We ran rev-vdW-DF2 on r²SCAN+rVV10 geometries on one Mn atom on suspended single-layer 1T-ZrS<sub>2</sub> with a closest-spaced pair of V_S, one per face (remark: the same calculation in r2SCAN+rVV10 missed its lab check; includes a lasting relaxation of the sheet; the empty opening is metastable) and found that its binding energy (at its deepest site, against the free atom, positive if bound) is 2.96 eV, its energy relative to the free atom (at the transition state for passing through) is -1.73 eV, its energy relative to an adatom on the pristine sheet (at its deepest site) is -0.01 eV and its energy relative to an adatom on the pristine sheet (at the transition state for passing through) is 1.22 eV.
We ran r²SCAN+rVV10 on an O atom (in HMgO; bonded to H and Mg) of the adsorbed product of the step O-Mg(C5H5)* + H2O → O-Mg(OH)* + CpH (earlier: MgCp2 binds at O-H and loses Cp as CpH) on hydroxyl-covered MgO(111) bearing 13.1 bridge-bonded OH per nm² (adsorbate coverage of 1.09 per nm²) (remark: the product may have lower forms) and found that its bond length O-H is 0.95 Å, its bond length O-Mg is 1.84 Å and its height above the adsorbate-free surface's top heavy atom is 2.8 Å.
When Ca1 Ge1 Zn1 (P6<sub>3</sub>/mmc) (after r2SCAN structural relaxation) is calculated with PBEsol + Boltzmann transport with a constant mean free path (remark: the same calculation in r2SCAN missed its lab check; the mean Hall coefficient's sign depends on the scattering that is assumed), the ordinary weak-field Hall coefficient at 295 K (negative if electron-like) (field along a) is -56.0 ×10⁻¹⁰ m³/C, the ordinary weak-field Hall coefficient at 295 K (negative if electron-like) (field along c) is 12.9 ×10⁻¹⁰ m³/C and the ordinary weak-field Hall coefficient at 295 K (negative if electron-like) (averaged over directions) is -33.0 ×10⁻¹⁰ m³/C.
When CH<sub>2</sub>NH on CsCl-structured RuSi(110), mixed Ru/Si termination is calculated with rev-vdW-DF2, the shortest bond from adsorbate C to surface Ru is 2.16 Å, the shortest bond from adsorbate N to surface Si is 1.83 Å, the shortest bond from adsorbate N to surface Ru is 2.22 Å, the C-H bond length within the adsorbate is 1.10 Å, the C-N bond length within the adsorbate is 1.47 Å and the N-H bond length within the adsorbate is 1.03 Å.